DFT results

With PBEsol ΔSCF on r2SCAN+rVV10 geometries, we obtain for a C atom (in C3H9Si; bonded to 3 H and Si, and to Mo of the surface; one of 2 alike) of reacted SiMe3Cl (split into C3H9Si (on Mo) and Cl (on Mo)) on clean Mo(110) (θ = 0.89 nm⁻²) (remark: its lab check passed, but had no case like this; other products may be lower) a core-level C 1s binding energy (from the Fermi level, calibrated to one measured line) of 284.00 eV.
With CCSD(T)//ωB97X-D3(BJ), we obtain for the gas-phase protolysis Al(CH3CH(CH3)O)(CH3)2 + HCOOH → Al(HCOO)(CH3)2 + CH3CH(CH3)OH a reaction enthalpy at 298 K of -67.8 kJ/mol.
Calculations on a C atom (bonded to 2 H, C and Ga) of intact adsorbed GaEt3 on bare RuAl(110) (coverage 1.00 per nm²) with RPBE ΔSCF on r2SCAN+rVV10 geometries (remark: not checked against measurements; partly dissociated, with a bond stretched by over 18%; at best metastable, as a reacted form is lower) yield a core-level C 1s binding-energy shift (relative to C bonded to 2 H, C and Ga in gaseous GaEt3, after adding the adsorbate-free surface's work function) of -1.12 eV.
With HSE06 (relaxed in HSE06), we obtain for chlorine incorporated in place of oxygen in an amorphous In-Zn-O network (In-to-Zn ratio of 1 to 1) (averaged over sites) (remark: a learned potential made the glass; not checked against measurements; the sites that gave a value needn't be typical) a reaction energy of filling the O vacancy (negative if favourable) (from ½Cl2, charge 0 when empty and +1 when filled, Fermi level at the conduction band minimum) of -2.00 eV and a reaction energy of filling the O vacancy (negative if favourable) (from ½Cl2, charge +2 when empty and +1 when filled, Fermi level at the conduction band minimum) of -1.69 eV.
Calculations on a Ge dangling bond (backed by three Ge) near the interface of GeO2 on Ge(001) (0.8 Å into the Ge from interface 1) with r²SCAN (remark: one site in one model; shallow levels aren't counted) yield a stable charge across the gap of Ge of -1 e.
Calculations on F occupying the oxygen site in amorphous 2:1:3 In-Ga-Zn oxide (defect charge +1, fluoride anion with one Ga–F bond of 1.84 Å and two Zn–F bonds of 2.04 and 2.48 Å) with r²SCAN (remark: a learned potential made the glass) yield a highest harmonic wavenumber of the defect's atoms, with the host held of 512 cm-1 and a Bader charge of that F of -0.79 e.
With HSE06 on r2SCAN geometries, we obtain for an O atom (bonded to 1 In, 1 Ga and 1 Zn; 3.56 Å from the defect) at interstitial H (charge +1; as a hydroxyl; nearest metals In at 2.7 Å, In at 2.8 Å, Zn at 2.9 Å, In at 3.2 Å and In at 3.6 Å) in low-density non-crystalline InGaZnO4 (mass density 4.75 g/cm³) (remark: such values missed their lab check; a learned potential made the glass; includes a lasting rearrangement of the glass) a quadrupole coupling C_Q of ¹⁷O of 5.42 MHz.
Calculations on an O atom (bonded to 2 Zn at 2.03 to 2.08 Å and 2 In at 2.11 to 2.14 Å; 7.0 Å into the amorphous InGaZnO4 from the interface) in a stack of all-amorphous Al2O3-on-InGaZnO4 stack with r2SCAN ΔSCF on HSE06 geometries (remark: atoms' shifts narrowly missed their lab check; one small model of the interface) yield a core-level O 1s binding-energy shift (relative to the mean line inside the amorphous InGaZnO4) of -0.34 eV.
Calculations on the dissociation of gaseous SiH(CF3) into SiH and CF3 with B2GP-PLYP-D3(BJ)//ωB97X-D3(BJ) (remark: not checked against measurements) yield a bond dissociation energy at 0 K of 2.93 eV.
Calculations on the reaction Si-CH3 + H2 → Si-H + CH4 of one molecule with one Si-CH3 bond in organosilicate glass (SiCOH) with CH3/Si = 1 (Si22C22O33H66 model) (one bond selected for low ETS, r = 1.86 Å, θ(Si–C–X) = 110°/111°/112°, nearest neighbors of attacked Si: 2 O and 2 C, of leaving C: 3 H and 1 Si) with r2SCAN+rVV10 (remark: this method missed its lab check on reaction energies; the glass is a bond-switching model) yield a reaction energy (from the free gas and the empty glass, with the by-product removed to the gas, negative if favourable) of -0.03 eV.
Calculations on the reaction OH(surface) + HF(g) → F(surface) + H2O(g) on hydroxylated anatase TiO2(001), with 4.7 terminal OH per nm², after replacing 1.6 OH per nm² by F (1.28 nm² surface cell) with rev-vdW-DF2//r2SCAN+rVV10 (remark: not checked against measurements; a rebuilt layer, which a real surface needn't reach) yield a mean reaction energy (from zero up to this coverage) of -0.41 eV and a mean reaction energy (from 0.8 per nm² up to this coverage) of -0.39 eV.
Calculations on the gas-phase dissociation MoCl3Br⁻ → MoCl3 + Br⁻ with ωB97M-V//ωB97X-D3(BJ) (remark: not checked against measurements) yield a dissociation energy at 0 K of 2.34 eV.